DFT results

SrAuIn(100) surface [#62], film thickness 3.8 Å
functional: HSE12s
calculated band gap: 0.0 eV